Simulation summary

B3LYP-D4/C-PCM with no outer waters gives the [Sn(H3SiO4)(OH)5]²⁻ anion in water (octahedral, singlet, ligand bound by 1 O, protonated at O ×3; ligand, in any protonation state: silicate) a bond length from Sn to the ligand's O of 2.105 Å, a shortest bond length from Sn to hydroxide of 2.070 Å and a longest bond length from Sn to hydroxide of 2.118 Å.